DFT results

Y3VO5(OH)3 (P21/m, monoclinic) by HSE06 hybrid DFT => calculated least direct gap 3.62 eV
intermetallic Ni4PtGa (Imma, orthorhombic) by r2SCAN meta-GGA => mean Bader basin volume (Ni) 10.9 Å³, mean Bader basin volume (Pt) 16.4 Å³, mean Bader basin volume (Ga) 11.6 Å³